Simulation summary

Within PBEsol on HSE06 geometries, a scandium dopant on a hafnium site (ScHf) in zircon-type hafnium(IV) silicate (charge +1, spin 1, about C1 symmetry, nucleus: Sc with 8 O at 2.05 to 2.77 Å, part of the defect, 2.29 Å from the atom with the most spin) (remark: not checked against measurements; a lower, rearranged state exists) is found to have a nuclear quadrupole coupling constant of ⁴⁵Sc of -16.5 MHz.